Ga5Al3N8 [R3m] by r²SCAN+rVV10 -> calculated Eg (direct) 2.594 eV
ZnS [R3m], on the lattice of ZnSe by PBEsol -> static dielectric constant 11.6; vs observed: unstrained ZnS (sphalerite, F-43m): static permittivity = 8.3 (at 10^12 Hz)
NiGe [P4/nmm] by SCAN+rVV10 -> calculated band gap 0.00 eV
KBiSTe [R3m] by PBEsol -> average electron effective mass 0.16 m_0
InGaNSb [Pmn2₁] by HSE06 -> formation energy per atom 0.09 eV atom⁻¹
RbSrMgIn [F4̄3m] by PBEsol -> near-Fermi-level density of states (DOS, window half-width ≈ 0.2 eV) 0.914 states/eV per atom, mean Fermi velocity ⟨vF⟩ 3.962 10⁵ m/s, Hill shear modulus 7.04 GPa, Young's modulus (Voigt–Reuss–Hill average) 18.59 GPa, elastic stiffness c11 19.36 GPa, elastic stiffness c12 16.16 GPa
Cd₄MgZnSe₅Te [Cm], -3% biaxial strain parallel to (001), zero out-of-plane strain by PBEsol -> min. optical phonon freq. at Γ (imag. as negative) 23.29 cm⁻¹
IrRh [R-3m] by BLYP -> near-Fermi-level density of states (DOS, window half-width ≈ 0.4 eV) 1.197 states/eV per atom
RbYIn₂F₆ [R3] by PET-OMat-S (machine-learned potential) -> atomic volume 23.5 A^3/atom
ordered Ge₀.₁₂₅Si₀.₈₇₅ [I4̄2m] by r2SCAN -> atomic volume 20.4 A^3/atom
GaAl₂Sb₃ [Imm2] by PBEsol (remark: doubtful) -> static dielectric constant 15.3
GeSi₅ [P2/m] by PBEsol -> formation energy per atom 0.01 eV atom⁻¹
Ge₃P₄ [P4̄3m] by PET-OMAD-S (machine-learned potential) (remark: without LO-TO splitting) -> highest phonon wavenumber at q = 0 (without LO–TO splitting) 354 cm⁻¹
Cd₇S₂Se₂Te₃ [R3m] by HSE06 -> calculated Eg (direct) 0.834 eV, hole eff. mass (directional harmonic avg.) 0.320 m_0
Zn4SSe2Te [R3m] by AM05 -> average electron effective mass 0.10 m_0
Sn₃Se₄Te₂ [P3̄m1] by rev-vdW-DF2 (remark: without LO-TO splitting) -> highest phonon wavenumber at q = 0 (without LO–TO splitting) 213 cm⁻¹
PbSi₃ [P3m1] by TASK -> near-Fermi-level density of states (DOS, window half-width ≈ 0.2 eV) 0.074 states/eV per atom
Ga₃PAsN [Imm2] by MS-PBEl -> formation energy per atom -0.16 eV atom⁻¹
BaCaBeSb2 [Cmc21], -0.8% biaxial strain in the (100) plane by r2SCAN -> atomic volume 29.8 A^3/atom
Nb8Te3S [I4mm] by r²SCAN+rVV10+SOC -> formation energy per atom -0.46 eV atom⁻¹
In₂SbN [P4̄m2] by HISS (remark: doubtful: it includes the strain energy of another functional's geometry) -> mixing energy relative to InSb and InN in the F4̄3m structure 471.4 meV/atom
KPS3 [Immm] by vdW-DF3-opt1 -> atomic volume 24.4 A^3/atom
MgZr₃ [I4/mmm] by PBEsol -> atomic volume 21.6 A^3/atom
InAl6P6As [R3m] by revPBE0 -> min. optical phonon freq. at Γ (imag. as negative) 44.56 cm⁻¹